K2CuNbS4 [Fddd] by r2SCAN+rVV10 → rms displacement at 298 K (K, a) 0.175 Å, rms displacement at 298 K (K, b) 0.163 Å, rms displacement at 298 K (K, c) 0.162 Å, rms displacement at 298 K (Cu, a) 0.100 Å, rms displacement at 298 K (Cu, b) 0.156 Å, rms displacement at 298 K (Cu, c) 0.171 Å
CaSe2O5 [Pbcn] by DFT (r2SCAN) → rms displacement at 298 K (Ca, a) 0.116 Å, rms displacement at 298 K (Ca, b) 0.099 Å, rms displacement at 298 K (Ca, c) 0.098 Å, rms displacement at 298 K (Se, a) 0.103 Å, rms displacement at 298 K (Se, b) 0.111 Å, rms displacement at 298 K (Se, c) 0.132 Å
Ba2Ca2As2O [I4/mmm] by r2SCAN+rVV10 → rms displacement at 298 K (Ba, c) 0.096 Å, rms displacement at 298 K (Ba, perpendicular to c) 0.101 Å, rms displacement at 298 K (Ca, c) 0.104 Å, rms displacement at 298 K (Ca, perpendicular to c) 0.089 Å, rms displacement at 298 K (As, c) 0.093 Å, rms displacement at 298 K (As, perpendicular to c) 0.092 Å
KCu3S2 [C2/m] by DFT (r2SCAN) → rms displacement at 298 K (S, a) 0.104 Å, rms displacement at 298 K (S, b) 0.116 Å, rms displacement at 298 K (S, c) 0.124 Å